Compound, System, Method, Remark, Result
bare Ru(0001), "bis(ethylcyclopentadienyl)ruthenium adsorbed on a full inhibitor layer of chlorotrimethylsilane (bound by SiMe3Cl → SiC3H8Cl* + ½ H2; 1.9 per nm²), 1.57 nm² cell, gas at 10 Pa", transition-state theory on rev-vdW-DF2//r²SCAN+rVV10, not checked against measurements; with estimated vibrations, "log10 of the equilibrium fractional coverage by the intact molecule, ignoring reactions (250 °C) -3.3"
(101) face of alpha-cristobalite SiO2 carrying 4.9 hydroxyls per square nanometre as single silanols, "C atom (in a molecule with no bond to the surface; bonded to H and 2 C) of intact adsorbed 2,2,6,6-tetramethyl-3,5-heptanedione (enol), adsorbed at an areal density of 0.61/nm²", r²SCAN ΔSCF on r²SCAN+rVV10 geometries, not checked against measurements, core-level C 1s binding-energy shift (relative to C bonded to H and 2 C in gaseous Hthd) 0.48 eV; initial-state part of the C 1s shift (relative to C bonded to H and 2 C in gaseous Hthd) 1.03 eV; final-state (screening) part of the C 1s shift (relative to C bonded to H and 2 C in gaseous Hthd) -0.55 eV
wurtzite AlN containing 8.33 at.% yttrium relative to total cations, "zero external stress, random alloy modelled by one Al44Y4N48 SQS", r²SCAN+rVV10, this method missed its lab check, optical permittivity perpendicular to c 4.46; optical permittivity along c 4.63
gas-phase dissociative ionization e⁻ + tBuNH2 → NHtBu⁺ (rearranged) + H + 2 e⁻, parent molecule: tert-butylamine, ωB97M-V//ωB97X-D3(BJ), -, thermochemical threshold energy at 0 K 9.17 eV